DFT results

## Ba3Sn2Ge2 in Immm, on the lattice of Ba3Ga2Ge2
PBEsol results
density of states within about 0.2 eV of the Fermi energy: 0.540 states/eV per atom